Calculated properties

| crystal | symmetry | case | functional | result |
|---|---|---|---|---|
| SnAs₂S₆ | R3 | - | HSE06 with spin-orbit coupling where it matters, averaged at 300 K, over all directions | mean hole mass in HSE06 1.53 mₑ |
| Ca₆HfS₈ | Fm3̄m | - | HSE | computed band gap 3.29 eV |
| chalcopyrite CuBSe₂ | - | - | an independent-particle absorption spectrum (r²SCAN, shifted to HSE06's gap) | limiting solar efficiency of a film 50 nm thick 1.4 %; computed height of the onset of absorption above the band gap 0.66 eV |
| defect chalcopyrite ZnGa₂Te₄ | I4̄ | (101) slab | r²SCAN+rVV10 | surface energy 0.50 J/m2 |
| CdInSbTe | R3m | - | HSE | complexity factor of the holes in HSE06 1.2; hole mass in HSE06, in the lightest direction 0.17 mₑ; hole mass in HSE06, in the heaviest direction 0.86 mₑ; least vertical distance from the holes' band to the next, near its edge, in HSE06 0.09 eV; assured complexity factor of the holes in HSE06 1.2; assured density-of-states mass of the holes in HSE06 0.26 mₑ |
| Ca₃Nd₂Ge₄ | P2₁/c | - | r²SCAN | density 5.00 g/cm³; energy above competing phases -33 meV/atom |
| UIrGe | Pnma | - | r²SCAN | density 14.63 g/cm³; energy above competing phases -104 meV/atom; cohesive energy 6.25 eV/atom; states at Fermi level 0.49 per eV per atom |
| RbBa2IrO6 | P21/c | - | r²SCAN | density 6.28 g/cm³; energy above competing phases 52 meV/atom; cohesive energy 4.74 eV/atom; states at Fermi level 0.35 per eV per atom |
| La3AlO6 | Cmc21 | (110) surface | r²SCAN | ionization potential 4.77 eV |
| Al₂GeSe | I4̄2d | - | HSE | volume 23.8 Å³/atom |
| Ca₃Zn₂Ge₃ | Cmcm | - | r²SCAN, with independent particles | film's extinction coefficient k at 193 nm 2.01; film's refractive index n at 193 nm 1.18 |
| LaY₃Se₆ | P2₁/m | - | derived from AMSET without the carriers' screening of phonons (r²SCAN's bands fitted to HSE06's, with spin-orbit coupling), and from the phonons' Boltzmann equation (r²SCAN+rVV10) | peak figure of merit with electrons at 600 K for the lattice scaled from 300 K 0.127 |
| La₂ZnBi₄ | P4̄m2 | - | r²SCAN, from the optical spectrum | plasma energy of the free electrons 4.67 eV |
| CoAl₆ | Cmcm | (110) slab, treated as non-magnetic | r²SCAN | work function 4.38 eV |
| ScMn₆Sn₄Ge₂ | P6/mmm | - | r²SCAN | bulk modulus 72 GPa |
| MnGaAl | P4/nmm | - | r²SCAN | volume 14.9 Å³/atom |